DFT results

We ran r2SCAN+rVV10 on a surface Si atom (bonded to H and 2 Si, and to O of the adsorbate; 0.1 Å above the adsorbate-free surface's top heavy atom) beside reacted acetic acid (inserted into a surface Si-Si bond) on 2×1-reconstructed Si(100) slab with both atoms of every dimer singly H-terminated (coverage = 0.85/nm2) (remark: other products may be lower) and found that its Si–H bond length is 1.49 Å, its shortest Si-Si bond distance is 2.34 Å, its longest Si–Si bond is 2.37 Å and its interatomic distance of the Si-O bond (substrate to adsorbate) is 1.66 Å.